Simulation summary

Crystal; System; Theory; Remark; log10 of the rate constant (s⁻¹) for reaction from the adsorbed state at 100 °C; log10 of the rate constant (s⁻¹) for reaction from the adsorbed state at 200 °C; log10 of the rate constant (s⁻¹) for reaction from the adsorbed state at 300 °C; log10 of the rate constant (s⁻¹) for reaction from the adsorbed state at 400 °C
α-cristobalite SiO₂(101) surface with 4.9 single silanol groups/nm²; reaction O-H* + GaCl3 → O-GaCl2* + HCl (first ligand exchange), calculated in a cell of 1.63 square nanometers; transition-state theory on r²SCAN+rVV10; this method missed its lab check on barriers; 3.6; 5.4; 6.6; 7.4